First-principles data

[RPBE] Pt_4/TiN(100) (clean surface), lowest-lying isomer found, unreacted with the support (remark: the same calculation in r2SCAN+rVV10 missed its lab check; a larger cell may hold a lower, longer shape): energy gain per atom on clustering of isolated adatoms (positive if clustering is favourable) = 0.53 eV, adatom detachment energy (one atom, final state an isolated adatom) = 0.61 eV, energy per atom relative to the bulk metal = 0.86 eV, mean adsorption energy per atom relative to free atoms (positive = exothermic) = 3.97 eV, energy cost of dividing into two surface-bound clusters with 2 and 2 atoms = 1.24 eV
[r2SCAN+rVV10//rev-vdW-DF2] O3* on O-precovered Ir(111), 9.7 O nm⁻², supercell area of 1.03 nm² (remark: the same calculation in rev-vdW-DF2 missed its lab check on clean surfaces; the layer rearranges into a higher form than its reference, and a lower one may exist; it may split as it lands; the search may have missed a lower arrangement of the layer): adsorption energy (negative values indicate binding) = -1.99 eV
[DFT (r2SCAN)] amorphous In-Zn-O with In:Zn = 1:1, O atom (bonded to 3 In and 1 Zn; 3.77 Å from the defect) at an O vacancy holding one H (charge -1; as H on metal; the missing O was bonded to 4 In; nearest metals In at 1.9 Å, In at 2.1 Å, In at 2.3 Å, In at 2.6 Å and Zn at 3.1 Å) (remark: such values missed their lab check; a learned potential made the glass; it may ionize in a larger cell; metals trap two of the electrons, and in HSE06 such forms are almost never as stable as charge +1; the sign means little, as η is near 1): ¹⁷O NMR quadrupolar coupling parameter C_Q = 2.04 MHz, EFG asymmetry parameter η = 0.93
[PBEsol (partly with r2SCAN force constants) + T-matrix] B3 AlAs, P_{As} defect, zero net charge (remark: not checked against measurements): phonon frequency at the scattering resonance = 4.1 THz
[DFT-PBEsol] defective BaTiO3 in the perovskite structure with 1 O vacancy and 1 Ti-site Ba per 8 f.u., energetically most favorable arrangement found, stress-free monoclinic cell (Cm) (remark: not checked against measurements): wavenumber of the lowest-lying optic mode at the Brillouin-zone centre (39-atom cell, no LO–TO splitting) = 32 cm^-1, highest optic-mode wavenumber at the Brillouin-zone centre (cell of 39 atoms, LO–TO splitting omitted) = 882 cm^-1
[r2SCAN+rVV10] pristine am-InGaZnO4 surface, O atom (in C2H3O2; bonded to C, and to Zn of the surface) of reacted acetic acid (split into C2H3O2 (on In and Zn) and H (on O)), surface coverage 0.86 nm⁻² (remark: one small patch, and a learned potential made the glass; other products may be lower): bond length d(O-C) = 1.28 angstrom, interatomic distance of the O-Zn bond (adsorbate to substrate) = 2.05 angstrom, vertical distance above the highest heavy atom of the adsorbate-free surface = -0.1 angstrom
[harmonic transition-state theory on r2SCAN+rVV10//rev-vdW-DF2] bond scission in adsorbed SiHCl3 yielding SiCl3* + H* on the Si/Ti-terminated (131) plane of the C54 polymorph of TiSi2 (Miller indices for a < b < c) (remark: the same calculation in rev-vdW-DF2 missed its lab check on barriers; further bonds break past the saddle): log₁₀ of the forward rate constant kf (s⁻¹) at 200 °C = 11.1, log₁₀ of the forward rate constant kf (s⁻¹) at 300 °C = 11.5, log₁₀ of the forward rate constant kf (s⁻¹) at 400 °C = 11.8, 300 °C reverse rate constant per site at unit coverages, log10(k/s⁻¹) = 0.7, log10 of the reactive sticking probability at 300 °C = 0.0
[r2SCAN on r2SCAN+rVV10 geometries] amorphous Si46N32C26H28 (SiCN:H, [H] = 21 at.%), reaction Si-H + NH3 → Si-NH2 + H2 of one molecule with one Si-H bond, cleavage of one 1.49 Å bond chosen for a low-lying transition state, between an attacked Si bonded to 1 H and 3 C and a leaving H bonded to 1 Si (remark: the same calculation in r2SCAN+rVV10 missed its lab check on reaction energies; the glass is a bond-switching model; this glass's gap and easiest reactions may be those of defects): reaction energy ΔE (from the isolated molecule and bare glass, byproduct released as gas, negative if favorable) = -0.42 eV
[ωB97M-V/SMD//B3LYP-D4] aqueous oxidation of the Si-H bond of Si(NH2)3-H (a cluster model of hydrogen-rich nitride or polysilazane) by H2O2, stepwise oxidation mechanism, 3 additional explicit waters, etchant concentration 1 mol/L (remark: this method missed its lab check): reactant complex (RC) electronic energy relative to infinitely separated reactants = -44.0 kJ/mol, electronic energy of adduct IM1 with respect to the separated reactants = -84.7 kJ/mol, electronic energy ΔE of the second TS (transfer of H) measured from the separated reactants = -56.5 kJ/mol, E_elec rel. to isolated reactants (2nd intermediate, adduct) = -70.4 kJ/mol, relative electronic energy of TS3 (Si–O bond forming, separated reactants = 0) = -24.1 kJ/mol, relative electronic energy of intermediate 3 (adduct, separated reactants as zero) = -27.2 kJ/mol
[ωB97M-V//ωB97X-D3(BJ)] gas-phase DEA reaction e⁻ + AgO → Ag⁻ + O (remark: not checked against measurements; unsure, as CCSD(T) disagrees): 0 K thermochemical limit for the reaction = 1.01 eV
[DFT-PBEsol] Σ67 (337)[1-10] symmetric tilt grain boundary in diamond-cubic Si (remark: not checked against measurements; a lower structure may exist; may depend on the cell's size): work of separation into two free surfaces = 2.40 J/m²
[harmonic transition-state theory on RPBE//rev-vdW-DF2] CH3CH(CH)NC(CH3)NCH(CH2)CH3* dissociation to CH3CH(CH)NC(CH3)NCH(CH)CH3* + H* at the (0001) surface of cobalt: log₁₀ of the forward rate constant kf (s⁻¹) at 200 °C = 9.4, log₁₀ of the forward rate constant kf (s⁻¹) at 300 °C = 10.1, log₁₀ of the forward rate constant kf (s⁻¹) at 400 °C = 10.6, 300 °C reverse rate constant per site at unit coverages, log10(k/s⁻¹) = 7.6